DFT results

Formula	Space group	Case	Functional	Remark	Formation energy [eV/atom]	measured
Be8HfTa3	Fmmm	-	SCAN+rVV10	-	-0.17	-
monoclinic Ag$_{7}$V$_{5}$	C2/m	-	PET-OMat-S (machine-learned potential)	-	0.35	-
Zn2CdHg2Se2Te3	P1	P1 order with 59% unlike pairs	vdW-DF3-opt1	doubtful: it includes the strain energy of another functional's geometry	-0.30	-
CSe2	Pnma	-	BEEF-vdW	-	0.55	-
cubic calcium metasilicate perovskite	-	-	GAM	-	-2.40	CaSiO3 (phase not stated): formation enthalpy = -3.379 eV/atom (298 K)
trigonal Hf$_{3}$N$_{6}$NbZr$_{2}$	P3m1	-	rSCAN	doubtful: it includes the strain energy of another functional's geometry	-1.83	-
orthorhombic ordered GaP$_{0.25}$As$_{0.75}$	Amm2	-	WC	-	-0.32	-
tetragonal calcium carbide	I4/mmm	-	PBEsol	-	0.07	formation enthalpy = -62.7 kJ/mol (298 K)
Mg2Zn2STe3	R3m	-	PET-OMAD-S (machine-learned potential)	-	-0.63	-
trigonal Li$_{3}$Sb$_{2}$Y	P$\bar{3}$m1	-	HSE06	doubtful: it includes the strain energy of another functional's geometry	-0.97	-
monoclinic BiInLaSe$_{4}$Tl	P2/m	-	PET-MAD-S 1.6 (machine-learned potential)	-	-1.03	-
orthorhombic Co$_{2}$IrNb	Amm2	-	RPA@r2SCAN	doubtful: it includes the strain energy of another functional's geometry	-0.28	-
La2HfRh4Pb3	P-4m2	-	r2SCAN	-	-0.57	-
triclinic Fe$_{2}$Ge$_{3}$La$_{2}$Si	P1	-	HSE06	doubtful: it includes the strain energy of another functional's geometry	-0.28	-
trigonal Ba$_{3}$CaO$_{9}$Sn$_{2}$	P$\bar{3}$m1	-	BEEF-vdW	doubtful: it includes the strain energy of another functional's geometry	-2.24	-
triclinic C$_{12}$H$_{8}$N$_{2}$S$_{4}$	P$\bar{1}$	-	r2SCAN+D3(BJ)	-	0.03	-
trigonal AgSb$_{2}$Te$_{4}$	P3m1	-	HSE06	doubtful: it includes the strain energy of another functional's geometry	0.06	-
trigonal BiP$_{2}$Y$_{3}$	P$\bar{3}$m1	-	PET-OMat-S (machine-learned potential)	-	-1.38	-
hexagonal GaGe$_{2}$Ru$_{3}$	P6$_{3}$/mmc	-	HSE06	doubtful: it includes the strain energy of another functional's geometry	-0.06	-
trigonal N$_{6}$S$_{2}$Sn$_{6}$Te	P$\bar{3}$1m	-	HSE06	-	0.39	-
cubic Co$_{5}$O$_{8}$	F$\bar{4}$3m	-	PBEsol	-	-1.05	-
YRh2Al2	I4/mmm	-	HSE06	-	-1.03	-
Zn2Sn2As3P	C2	-	AM05	doubtful: it includes the strain energy of another functional's geometry	-0.16	-
tetragonal Ca$_{2}$O$_{4}$Zr	I4/mmm	-	HSE06	doubtful: it includes the strain energy of another functional's geometry	-3.20	-